Within scalar-relativistic r2SCAN, a single gas-phase pair of neutral Xe and Bi atoms (lowest-energy spin-unrestricted solution found) is found to have a net number of unpaired spins (1.8 Å apart) of 1, a net number of unpaired spins (2 Å apart) of 1, a net number of unpaired spins (2.2 Å apart) of 1, a net number of unpaired spins (2.4 Å apart) of 1, a net number of unpaired spins (2.6 Å apart) of 1 and a net number of unpaired spins (2.8 Å apart) of 3.
wurtzite Al0.67Sc0.33N with Ga on 8.33% of the cation sites ((0001) film at -2% biaxial strain, one quasi-random Al28Sc16Ga4N48 cell, uniform polarization reversal through the layered hexagonal structure) was studied in LDA, where its spontaneous polarization (half the charge switched along c) equals 124.4 μC/cm².
Within scalar-relativistic r2SCAN, an isolated pair of neutral Ar and Pt atoms (lowest electronic state found, spin-unrestricted) is found to have a net number of unpaired spins (0.7 Å apart) of 0.00, a net number of unpaired spins (0.8 Å apart) of 0.00, a net number of unpaired spins (0.9 Å apart) of 0.00, a net number of unpaired spins (1 Å apart) of 0.00, a net number of unpaired spins (1.1 Å apart) of 0.00 and a net number of unpaired spins (1.2 Å apart) of 0.00.
Within ωB97M-V without VV10//ωB97X-D3(BJ), gaseous LaMe2(OH) (name: hydroxodimethyllanthanum) is found to have a dipole moment of 4.54 D.
gaseous OsMe (name: methylosmium) was studied in PBE0-D3(BJ)//ωB97X-D3(BJ) (remark: not checked against measurements; a ground state's spin is unsure), where its adiabatic electron affinity equals 1.03 eV and its anion vertical detachment energy equals 1.07 eV.
Within rev-vdW-DF2//r2SCAN+rVV10, the etch step (*Si)2(*SiCl)SiCl → the surface without it + SiCl2(g) (SiCl2 leaving, with its neighbour's Cl; biaxially strained by -2%) on (2×1) Si(100) with one chlorine atom chemisorbed on each atom of the surface dimers (A_cell = 1.14 nm²) (remark: r2SCAN+rVV10 missed its lab check on barriers; for the first to leave a perfect terrace; the product is barely a minimum) is found to have a reverse barrier (from the adsorbed products) of 0.01 eV.
Within PBEsol, an Ir monomer on bare InAs(110) (remark: the same calculation in r2SCAN+rVV10 missed its lab check on barriers; the adatom is metastable, as it's lower once it enters or rearranges the surface; it may sink or react before it hops; it lies within the top layers, so is no ordinary adatom) is found to have a hopping diffusion barrier in the second easiest direction of 2.013 eV.
Within CCSD(T)//ωB97X-D3(BJ), the gas-phase ion-pair formation e⁻ + SiCpCl → SiCp⁺ + Cl⁻ + e⁻ (remark: not checked against measurements) is found to have a thermochemical threshold energy at 0 K of 5.91 eV.
An O atom (bonded to 3 In and 1 Zn; 3.34 Å from the defect) at interstitial H (charge -1; as a hydroxyl; nearest metals Zn at 2.4 Å, Zn at 2.4 Å, Zn at 2.6 Å, In at 2.9 Å and In at 3.0 Å) in amorphous In-Ga-Zn-O (In:Ga:Zn = 2:1:2) was studied in r2SCAN (remark: not checked against measurements; a learned potential made the glass; it may ionize in a larger cell; metals trap two of the electrons, and in HSE06 such forms are almost never as stable as charge +1; includes a lasting rearrangement of the glass; without the cell's charged background, about 0.2 eV higher per unit of positive charge; with the core hole its sign may differ), where its initial-state O 1s binding-energy shift (relative to its element's mean in the defect-free film) equals -0.30 eV and its initial-state O 1s binding-energy shift (relative to the same atom without the defect) equals -0.54 eV.
a shorted capacitor of polar (Pca21) Hf0.5Zr0.5O2 (111) between W-ended WN(0001) electrodes (6 cation planes thick, ordered alloy, NiAs-type WN strained to fit the film, abrupt single-domain model, polarization counted from cubic fluorite) was studied in PBEsol with a finer k-mesh on r2SCAN+rVV10 geometries (remark: the same calculation in r2SCAN+rVV10 missed its lab check; includes any change in the interface's bonding), where its change in the electron barrier on polarization switching (pointing away from the electrode minus toward it) equals -0.56 eV.
Within CCSD(T)//ωB97X-D3(BJ), the gas-phase dissociative electron attachment e⁻ + Al(vinyl)Cl2 → AlCl2⁻ + C2H3 (remark: not checked against measurements) is found to have a thermochemical threshold energy at 0 K of 1.60 eV.
Within ωB97X-D3(BJ), gaseous IrO2H⁻ (doublet, anion of: hydridodioxoiridium) is found to have a zero-point energy of 0.318 eV.
Within scalar-relativistic r2SCAN, a single gas-phase pair of neutral Si and As atoms (lowest-energy spin-unrestricted solution found) is found to have a net number of unpaired spins (1.8 Å apart) of 1 and a net number of unpaired spins (2 Å apart) of 1.
Within ωB97M-V/SMD//B3LYP-D4, oxidative attack of aqueous HO2⁻ on the Si–H bond of Si(OH)2F-H (1 M etchant, +3 explicit H2O, multi-step oxidation) (remark: this method missed its lab check; the change with temperature is unreliable; probably too high, as this functional overestimates saddles with a long O-O bond) is found to have a Gibbs energy barrier at 80 °C (largest rise from the reactants or any minimum reached first) of 69.8 kJ/mol and a log10 of the Eyring rate per bond in s⁻¹ (80 °C, 1 mol/L of etchant) of 2.5.
Within harmonic transition-state theory on optB88-vdW//rev-vdW-DF2, the surface reaction SiH2Cl_ads → SiHCl_ads + H_ads on single-crystal Mo(111) (remark: the same calculation in rev-vdW-DF2 missed its lab check on barriers; only an estimate, as no saddle converged; a reactant or product has no intact minimum; further bonds break past the saddle) is found to have a log10 of the forward rate constant in s⁻¹ (200 °C) of 11.2, a log10 of the forward rate constant in s⁻¹ (300 °C) of 11.6 and a log10 of the forward rate constant in s⁻¹ (400 °C) of 11.9.
Within LAK on r2SCAN geometries, an O atom (bonded to 1 In, 1 Ga and 1 Zn; 3.25 Å from the defect) at an O vacancy (charge +2; the missing O was bonded to 1 In, 1 Ga and 2 Zn; nearest metals Zn at 2.4 Å, In at 2.5 Å, Zn at 2.7 Å, Zn at 2.9 Å and Ga at 3.0 Å) in amorphous In-Ga-Zn oxide (In:Ga:Zn = 1:1:2) (remark: such values missed their lab check; a learned potential made the glass; includes a lasting rearrangement of the glass) is found to have a quadrupole coupling C_Q of ¹⁷O of 4.07 MHz.
gaseous ReCp(CO)2(NH3) was studied in ωB97M-V//PBE0-D3(BJ), where its ground-state spin multiplicity equals 1.
A Ga atom (bonded to 4 O; 3.70 Å from the defect) at an O vacancy holding one H (charge +1; as H on metal; the missing O was bonded to 2 In and 2 Zn; nearest metals Zn at 2.0 Å, In at 2.2 Å, Zn at 2.2 Å, In at 2.3 Å and Ga at 3.7 Å) in amorphous In-Ga-Zn oxide (In:Ga:Zn = 5:1:6) was studied in HSE06 on r2SCAN geometries (remark: such values missed their lab check; a learned potential made the glass), where its quadrupole coupling C_Q of ⁷¹Ga equals 35.6 MHz.
Within r2SCAN+rVV10//rev-vdW-DF2, SiHF3 on Si-terminated tetragonal WSi2(112) (remark: the same calculation in rev-vdW-DF2 missed its lab check) is found to have an adsorption energy (negative if bound) of -0.26 eV and a formation energy (against HF(g), SiH4(g) and H2(g)) of -4.42 eV.
gaseous TaF5(PH3) was studied in PBE0-D3(BJ), where its shortest Ta-F distance (centre to ligand) equals 1.845 Å, its longest Ta-F distance (centre to ligand) equals 1.879 Å, its Ta-P distance (centre to ligand) equals 2.791 Å, its intrinsic atomic orbital charge on the central Ta equals 2.14 e and its Bader charge on the central Ta equals 3.21 e.
Within transition-state theory on RPBE//r2SCAN+rVV10, the reaction MoF6 → MoF5* + F* (dissociative adsorption) on bare TiN(100) (1.16 nm² cell) (remark: r2SCAN+rVV10 missed its lab check on barriers; a higher saddle may lie on the way; a structure isn't fully relaxed; its electronic state is in doubt; the path was followed in a higher electronic state) is found to have a log10 of the rate constant of crossing the barrier in s⁻¹ (from the adsorbed state, 100 °C) of 0.7, a log10 of the rate constant of crossing the barrier in s⁻¹ (from the adsorbed state, 200 °C) of 3.1, a log10 of the rate constant of crossing the barrier in s⁻¹ (from the adsorbed state, 300 °C) of 4.6 and a log10 of the rate constant of crossing the barrier in s⁻¹ (from the adsorbed state, 400 °C) of 5.7.
Within PBEsol ΔSCF on r2SCAN+rVV10 geometries, a surface O atom (bonded to H and Si, and to In of the adsorbate; donating an H bond to O; 0.1 Å below the adsorbate-free surface's top heavy atom) beside intact adsorbed InCl3 on α-cristobalite SiO2(101) with 4.9 single silanols per nm² (coverage 0.61 per nm²) (remark: its lab check passed, but had no case like this) is found to have a core-level O 1s binding energy (from the vacuum level of the adsorbate-free surface, calibrated to one measured line) of 539.31 eV and a core-level O 1s binding-energy shift (relative to the substrate's own line) of 1.37 eV.
Within r2SCAN, the asymmetric 73° grain boundary (1 0 -1)/(2 -1 -9) in D023 Al3Zr is found to have a radius of the largest interstitial hole, to the nearest nucleus of 2.43 Å.
An O vacancy (charge 0; 1.9 Å into the amorphous Al2O3 from the interface; nearest its centre are Al at 1.5 Å, Al at 1.8 Å and Al at 2.2 Å) in a stack of a-HfO2/a-Al2O3 stack was studied in PBEsol on HSE06 geometries (remark: atoms' shifts narrowly missed their lab check; one small model of the interface), where its initial-state O 1s binding-energy shift caused by the defect (one atom 3.2 Å from the defect's centre, the higher in value of 2 sorts there) equals 0.22 eV, its initial-state O 1s binding-energy shift caused by the defect (one atom 3.3 Å from the defect's centre) equals 0.02 eV, its initial-state O 1s binding-energy shift caused by the defect (one atom 3.4 Å from the defect's centre) equals -1.01 eV, its initial-state Al 2p binding-energy shift caused by the defect (one atom 3.4 Å from the defect's centre) equals 0.08 eV and its initial-state Al 2p binding-energy shift caused by the defect (one atom 3.6 Å from the defect's centre) equals 0.17 eV.
B hopping between interstitial positions in InGaZnO4 (space group P2/m) (with its cations ordered, path: the lowest for long-range travel along one line, charge +3) was studied in r2SCAN (remark: a rival form or path lies close; not checked against measurements), where its lowest principal value of the saddle's elastic dipole less the ground state's orientation average (positive if it expands the crystal) equals -1.1 eV, its middle principal value of the saddle's elastic dipole less the ground state's orientation average (positive if it expands the crystal) equals 3.5 eV and its highest principal value of the saddle's elastic dipole less the ground state's orientation average (positive if it expands the crystal) equals 5.5 eV.
a regular Si-Si bond with added F near the interface of nitrided SiO2 on Si(001) (distance from interface 1 into the Si: 1.2 Å) was studied in r2SCAN (remark: one site in one model; not checked against measurements), where its binding energy (positive if bound) relative to interstitial F 8.7 Å into the Si (Fermi level at the VBM of Si) equals 1.61 eV, its binding energy (positive if bound) relative to interstitial F 8.7 Å into the Si (Fermi level at mid-gap of Si) equals 1.61 eV and its binding energy (positive if bound) relative to interstitial F 8.7 Å into the Si (Fermi level at the CBM of Si) equals 1.56 eV.
Within r2SCAN+rVV10, monoclinic (P21/c) Hf0.5Zr0.5O2 with Ga on 12.5% of the cation sites and Nb on 12.5% of the cation sites (stress-free, one quasi-random Hf12Zr12Ga4Nb4O64 cell) is found to have a mean Bader charge of Ga of 2.02 e, a mean Bader charge of Hf of 2.72 e, a mean Bader charge of Zr of 2.68 e, a mean Bader charge of Nb of 2.87 e and a mean Bader charge of O of -1.32 e.
Within r2SCAN+rVV10, a T-phase (P42/nmc) HfO2 (101) film with 5 layers of metal ions and vacuum on both sides (Miller indices refer to a 3.6 × 3.6 × 5.2 Å cell, 1 O per 45 Å² cell on each surface replaced by 2 F each) (remark: not checked against measurements) is found to have an energy of the crystal that it was cut from relative to the bulk monoclinic (P21/c) phase of 127.8 meV per cation.
Reacted GaEt3 (split into C4H10Ga (on Co) and C2H5 (on Co)) on bare Co(0001) (coverage 1.19 per nm²) was studied in r2SCAN on r2SCAN+rVV10 geometries (remark: other products may be lower), where its work function with the adsorbate equals 4.13 eV.
Within transition-state theory on rev-vdW-DF2//r2SCAN+rVV10, the reaction SiH3* + H* → SiH2* + H2(g) (elimination from an adsorbed fragment; the group's H leaves with the other site's H, and its Si atom bonds to that site) at an atom of a step's edge and the lower terrace's nearest (C-SiH3 and Si-H) on otherwise H-covered 4H-SiC(0001) with bilayer steps (2.62 nm² cell) (remark: not checked against measurements; a lower path may exist) is found to have a log10 of the rate constant of crossing the barrier in s⁻¹ (from the start of the path, 1100 °C) of 3.1, a log10 of the rate constant of crossing the barrier in s⁻¹ (from the start of the path, 1350 °C) of 4.6 and a log10 of the rate constant of crossing the barrier in s⁻¹ (from the start of the path, 1600 °C) of 5.7.
A Ga atom (bonded to 4 O; to 5 O without the defect; 2.49 Å from the defect) at an O vacancy (charge 0; the missing O was bonded to 1 In and 2 Ga; nearest metals In at 1.7 Å, Ga at 1.8 Å, Ga at 2.5 Å, Ga at 3.3 Å and In at 3.4 Å) in amorphous In-Ga oxide (In:Ga = 2:1) was studied in r2SCAN (remark: such values missed their lab check; a learned potential made the glass; includes a lasting rearrangement of the glass), where its quadrupole coupling C_Q of ⁷¹Ga equals 21.5 MHz and its field-gradient asymmetry η equals 0.66.
gaseous POI⁺ (doublet, cation of: iodooxophosphorus) was studied in ωB97X-D3(BJ), where its P-O distance equals 1.436 Å, its P-I distance equals 2.744 Å and its I-P-O angle equals 101 degrees.